DFT results

Substitutional Ta on the Ti site in γ-TiCu (P4/nmm, no. 129) (1 out of 16) was studied in r2SCAN meta-GGA, where its DOS near E$_F$ (about ±0.4 eV) equals 0.542 states/eV per atom.